Calculated properties

In7AlP7As (Pm), neutral In vacancy (site 4 of 7), 32-atom cell, from the pure elements by MACE-MPA-0 (machine-learned potential) => formation energy 3.1 eV
Ni5GaSe8 (I-4m2), neutral Se vacancy (next to 4 Ni), 28-atom cell, from the pure elements by DFT (PBEsol) => formation energy 1.9 eV
ScNbRuRh (F-43m, no. 216), neutral missing ruthenium atom, pure-element reservoirs, 32-atom supercell by PET-MAD-S 1.6 (machine-learned potential) => formation energy 2.0 eV
BeCd2Zn5Te8 (R3m), neutral Te vacancy (site 3 of 8), 48-atom cell, from the pure elements by r2SCAN meta-GGA => formation energy 3.1 eV
MoAl12 (Im-3, no. 204), neutral aluminum self-interstitial, in the molybdenum-rich limit, using a cell of 52 atoms by SCAN+rVV10 (remark: doubtful: it includes the strain energy of another functional's geometry) => formation energy 2.1 eV
LaZn3N3 (P6_3/mmc, no. 194), neutral missing nitrogen atom (3-fold site), pure-element reservoirs, 42-atom supercell by DFT (PBEsol) (remark: doubtful: the cell isn't fully relaxed) => formation energy 2.5 eV
Ga6AlAs5Sb2 (I-4m2), neutral As vacancy (site 3 of 3), 28-atom cell, from the pure elements by HSE06 hybrid DFT (remark: doubtful: it includes the strain energy of another functional's geometry) => formation energy 3.4 eV
TiNbAl2 (P4/mmm, no. 123), neutral missing aluminum atom, pure-element reservoirs, 32-atom supercell by HSE06 hybrid DFT (remark: doubtful: it includes the strain energy of another functional's geometry) => formation energy 3.1 eV
Nb7Mo (P4/mmm, no. 123), neutral antisite molybdenum on the niobium sublattice (site 2 of 4), in the niobium-rich limit, using a cell of 32 atoms by HSE06 hybrid DFT (remark: doubtful: it includes the strain energy of another functional's geometry) => formation energy 0.1 eV
Cu2CdSnS3Se (Cm, no. 8), neutral sulfur self-interstitial, pure-element reservoirs, 32-atom supercell by r2SCAN+rVV10 (remark: doubtful: it includes the strain energy of another functional's geometry) => formation energy 1.5 eV
BaMg2P2 (I4/mmm, no. 139), neutral antisite magnesium on the phosphorus sublattice, pure-element reservoirs, 45-atom supercell by r2SCAN+SOC => formation energy 4.6 eV
In6AlP4As3 (Cm, no. 8), neutral antisite arsenic on the phosphorus sublattice (site 4 of 4), pure-element reservoirs, 42-atom supercell by DFT (PBEsol) => formation energy 0.1 eV
LaIrGe (P6_3/mmc, no. 194), neutral antisite iridium on the germanium sublattice, pure-element reservoirs, 24-atom supercell by HSE06 hybrid DFT (remark: doubtful: it includes the strain energy of another functional's geometry) => formation energy 0.9 eV
Hf3Ta2C5 (C2/m, no. 12), neutral missing carbon atom (site 2 of 3), pure-element reservoirs, 30-atom supercell by r2SCAN+D3(BJ)-ATM => formation energy 1.1 eV
K2MgC2O6 (R-3m), neutral C vacancy, 44-atom cell, from the pure elements by HSE06 hybrid DFT (remark: doubtful: it includes the strain energy of another functional's geometry) => formation energy 11.1 eV
Zr2BTe (P6_3/mmc, no. 194), neutral missing boron atom, pure-element reservoirs, 32-atom supercell by MS-PBEl (remark: doubtful: it includes the strain energy of another functional's geometry) => formation energy 1.8 eV